r2SCAN meta-GGA predicts that rhombohedral ordered Sn0.5Ge0.5Se (R-3m) (ε = +1.5% along [1-100], all other strain components zero) has a calculated band-gap energy of 0.0 eV.